| formula | theory | d_min(adatom–Cu) at the lowest-energy adsorption site [angstrom] | height above the topmost atom of the clean surface at the most stable adsorption site [angstrom] | Bader charge at the preferred adsorption site [e] | adatom local spin magnetic moment, magnitude, by Hirshfeld analysis at the energetically most favourable site [μB] |
|---|---|---|---|---|---|
| a single Si adatom on Cu(110) | r2SCAN+rVV10 | 2.34 | 1.04 | 0.11 | 0.00 |